Computed values

Calculations on the reaction Hf(NMe2)4 → C8H23HfN4* + H* (by C-H scission; Hf(NMe2)4 = tetrakis(dimethylamido)hafnium) at a full inhibitor layer of butanal (bound by butanal → C4H7O* + ½ H2; 3.8 per nm²) on clean Ru(0001) (1.57 nm² cell) with optB88-vdW//r2SCAN+rVV10 (remark: not checked against measurements; a product has no bond to the surface, and might desorb) yield a reaction energy from the separated reactants to the adsorbed products of -0.10 eV.

Calculations on the reaction Al(CH3)3* + MoCl5* → Al(CH3)3Cl* + MoCl4* on Mo(321) with rev-vdW-DF2 (remark: this method puts whole depositions too far uphill) yield a surface reaction energy ΔE, each adsorbate in its own cell of 0.16 eV.